DFT results

ordered SnTe0.5Se0.5 (space group Pm) / r2SCAN+rVV10 / visible light transmittance of a film 10 nm thick 13 % / plasmonic figure of merit −ε′/ε″ at 633 nm 0.00 / optical reflectivity at a wavelength of 633 nm 64 % / reflectance difference between polarizations at 633 nm 6 points / mean imaginary relative permittivity ε″ due to interband transitions in the 800–2500 nm range 22.0 / ⟨σ_abs⟩/V over the 700–1350 nm band for a small sphere in H₂O 2.0 μm² per μm³
CsHgScTe3 (space group Cmcm) / r2SCAN+rVV10 / D_calc 6.06 g/cm³ / E_hull (compound itself excluded from the hull) 4 meV per atom / cohesive energy (E_coh) 3.26 eV per atom
LiCoAsO4 (space group Pnma) / r2SCAN+U / total magnetic moment per atom 0.0 μ_B/atom
O4Sr2V (space group I4/mmm) / r2SCANh / formation energy from the elements -3.1 eV per atom
As2HgO8Ti (space group C2/m) / r²SCAN / calculated energy band gap 2.8 eV
BiSbTe3 (space group P21/m), temperature: 600, bands: hse06, carriers: electrons, doping: 19 / strained cells' stresses (r2SCAN+rVV10) / longitudinal elastic constant c_l (input to AMSET) 54 GPa
silver bismuth telluride (AgBiTe2) (space group R-3m) / r2SCAN, for the best-conducting or the mean polarisation / photon energy at which the imaginary part of the interband dielectric function reaches 1 (highest-conductivity polarization or polarization average) 1.23 eV
ordered W0.5Mo0.5O2 (space group Cmmm) / Boltzmann equation in r2SCAN+U (remark: without scattering by spins) / ratio of κ_ph along the most conductive direction to that along the least conductive (300 K, Boltzmann equation, r²SCAN+U) 2.58 / smallest principal value of the lattice thermal conductivity tensor at room temperature from the Boltzmann transport equation with r²SCAN+U 25.72 W m-1 K-1 / average lattice thermal conductivity at room temperature (r2SCAN+U) 39.87 W m-1 K-1